wurtzite GaN (P63mc), Ge on Ga's site next to Mg on Ga's site, charge 0
functional: r2SCAN meta-GGA
remark: such values missed their lab check, which had only other elements
initial-state Ga 2p core-level binding energy shift relative to the pristine crystal for an atom 4.8 Å from the defect center: -0.22 eV

beta-Ga₂O₃ (C2/m), beryllium-sulfur pair (Be_Ga–S_O), charge state +3, O site with 4 Ga neighbours at 1.87–2.07 Å and Ga site with 6 O neighbours at 1.94–2.07 Å
functional: r2SCAN meta-GGA
remark: such values missed their lab check, which had only other elements
ΔEB(Ga 2p) relative to the perfect crystal (initial state, mean of 2 atoms 2.7 Å from the defect centre): 1.42 eV
initial-state Ga 2p core-level binding energy shift relative to the pristine crystal for an atom 2.9 Å from the defect center: 1.37 eV
ΔEB(Ga 2p) relative to the perfect crystal (initial state, mean of 2 atoms 3.2 Å from the defect centre): 1.40 eV
ΔEB(Ga 2p) relative to the perfect crystal (initial state, mean of 2 atoms 3.8 Å from the defect centre): 0.93 eV